DFT results

According to PBE+D3(BJ), ordered BiSbSe1.5S0.5Te in Pm (remark: doubtful) has a harmonic mean of the directional hole effective masses of 0.171 m_0.